Simulation summary

Formula	Symmetry	Case	Method	Remark	Result
Ce-doped monoclinic HfO2 (P21/c) with 6.25% of cation sites substituted	-	σ = 0, single SQS configuration, Hf30Ce2O64	DFT-PBEsol	-	average clamped static dielectric constant 19.2; lowest principal clamped static permittivity ε^S 16.0; intermediate principal component of the static permittivity tensor (clamped) 19.7; maximum principal static dielectric constant, strain-clamped 21.8
4H-silicon carbide	P63mc	(N_i–N_i) defect complex, 4H polytype, charge 0, on the C site with 4 Si at 1.89 Å, atom: N with 1 C at 1.43 Å and 2 Si at 1.65 to 1.70 Å, part of the defect	HSE06 ΔSCF on r2SCAN geometries	such values missed their lab check	N 1s BE shift referenced to the nitrogen-on-carbon defect with charge +1 -2.28 eV
formation of RhF3* and CH3CH(CH2)CH3* from Rh(CH3CH(CH2)CH3)F3* on RhAl(110) terminated by both Al and Rh atoms	-	-	r2SCAN+rVV10//rev-vdW-DF2	the same calculation in rev-vdW-DF2 missed its lab check; an earlier saddle may be higher; the top lies below the separated reactants or products	activation energy (E_a) relative to the adsorbed reactant state 1.08 eV
Al3N4Y	Cm	F_i, chemically ordered alloy	hybrid DFT (HSE06)	a lower state may be missing; the guest may have taken a host atom's site; the host's gap may be too narrow; this method missed its lab check	E(2+/+) - E_VBM 0.97 eV; E_CBM - E(2+/+) 2.77 eV; E(+/-) - E_VBM 1.75 eV; E_CBM - E(+/-) 1.99 eV
SiHCH3* → SiCH3* + H* on Co/Si-terminated CoSi(100)	-	-	RPBE//rev-vdW-DF2	not checked against measurements	reaction energy for separately adsorbed reactants and products 0.28 eV
silicon	-	(Al_Si–V_Si) defect complex, Q = -1, S = 1, symmetry ≈ D3d	PBEsol on HSE06 geometries	such values missed their lab check; the ground state is unsure; not corrected for spin contamination; values under 150 MHz may be the supercell's	ZFS parameter D (spin-spin only) 124 MHz; magnitude of the zero-field splitting parameter E (spin-spin contribution only) 0.00 MHz
a-Ta2O5 with a surface OH coverage of 4.7 per nm²	-	reaction Hf(OiPr)4 → Hf(OiPr)3* + OiPr* (Hf(OiPr)4 = tetraisopropoxohafnium), in-plane cell area 1.27 nm²	rev-vdW-DF2//r2SCAN+rVV10	r2SCAN+rVV10 missed its lab check on barriers; crowded by its periodic images; one patch of a glass that a learned potential made; the saddle may be that of another motion; the slab has a lower form	apparent activation energy relative to the separated reactants -1.56 eV
2H-tungsten disulphide	P63/mmc	Pd_W	r2SCAN+rVV10 with HSE06 band edges	a charge may not be stable	most positive stable charge 1 e; lowest stable charge state q -2 e